RPBE predicts that Hf diffusion along the Σ11 symmetric tilt grain boundary of fcc Cu with boundary plane (113) and tilt axis [1$\bar{1}$0] (remark: the same calculation in r2SCAN missed its lab check) has an activation energy for migration of the Hf–vacancy pair on Cu sites along [1$\bar{1}$0] of 1.01 eV and an activation energy for migration of the Hf–vacancy pair on Cu sites along [33$\bar{2}$] of 1.21 eV.